DFT results

monoclinic HfO2 in P21/c, Sn on Hf's site next to W on Hf's site, charge 0, spin 1, about C1 symmetry | r²SCAN on HSE06 geometries | net spin on all the Hf atoms 0.07 electrons | net spin on all the O atoms 0.45 electrons | net spin on all the Sn atoms 0.02 electrons | net spin on all the W atoms 1.46 electrons
HfO₄Zr in Pc, #7, oxygen vacancy defect complexed with a substitutional lanthanum impurity at the zirconium site (Vac_O–La_Zr), polar orthorhombic phase, Hf and Zr in alternate (001) planes, charge 0, spin 1/2, on the O site with 1 Hf and 2 Zr at a mean 2.11 Å, about C1 symmetry | HSE | net spin on all the Hf atoms 0.28 electrons | net spin on all the La atoms 0.20 electrons | net spin on all the O atoms 0.32 electrons | net spin on all the Zr atoms 0.20 electrons
zircon-type HfO₄Si, substitutional phosphorus impurity at the silicon site complexed with a substitutional phosphorus impurity at the silicon site (P_Si–P_Si), charge -1, spin 1/2, about C1 symmetry | HSE (remark: this charge is never the stable one) | net spin on all the Hf atoms 0.06 electrons | net spin on all the O atoms 0.41 electrons | net spin on all the P atoms 0.52 electrons | net spin on all the Si atoms 0.01 electrons
hexagonal La₂O₃, oxygen interstitial complexed with a substitutional hafnium impurity at the lanthanum site (Oᵢ–Hf_La), charge +2, spin 1/2, about C1 symmetry | PBEsol on HSE06 geometries | net spin on all the Hf atoms -0.01 electrons | net spin on all the La atoms 0.00 electrons | net spin on all the O atoms 1.01 electrons
α-quartz SiO2 in P3221, Hf on Si's site next to interstitial Li, charge 0, spin 1/2, about C2 symmetry | PBEsol on HSE06 geometries (remark: this charge is never the stable one) | net spin on all the Hf atoms 0.51 electrons | net spin on all the Li atoms 0.01 electrons | net spin on all the O atoms 0.43 electrons | net spin on all the Si atoms 0.05 electrons